DFT results

At the r²SCAN level, MgZrN2 (R-3m) shows a formation energy of -1.60 eV per atom.
At the r²SCAN level, LuBF6 (Pca2_1) shows a formation energy of -3.73 eV per atom.
According to optB86b-vdW, SnGeF4 (P21) has a formation energy of -2.28 eV per atom.
According to r²SCAN, Ga7Sr (P4/mmm) has a formation energy of -0.09 eV per atom.
According to r2SCAN+U, ilmenite-type manganese metastannate has a formation energy of -1.98 eV per atom.
At the HSE level, ZnCuGeSi2As5 (P1) shows a formation energy of -0.15 eV per atom.
According to r²SCAN, PuMgO4 (Cmmm) has a formation energy of -2.77 eV per atom.
At the r²SCAN level, Li9B18P (Amm2) shows a formation energy of -0.30 eV per atom.
At the r²SCAN level, AlRb2CsF6 (P2_1/m) shows a formation energy of -3.42 eV per atom.
At the r2SCAN+rVV10 level, AcBO3 (R3m) shows a formation energy of -3.35 eV per atom.
At the r2SCAN+rVV10 level, Bi2Pt3 (P-6m2) shows a formation energy of 0.04 eV per atom.
At the r2SCAN+rVV10 level, K2NaB3F12 (P2_13) shows a formation energy of -3.21 eV per atom.
At the r²SCAN level, Au2BaSi2 (I4/mmm) shows a formation energy of -0.47 eV per atom.
According to r2SCAN+rVV10, Ti6C3O4 (R-3m) has a formation energy of -2.09 eV per atom.
According to r²SCAN, CdSrSe2 (P3m1) has a formation energy of -1.45 eV per atom.
According to r2SCAN+rVV10, Pt2Pb (I4/mmm) has a formation energy of -0.04 eV per atom.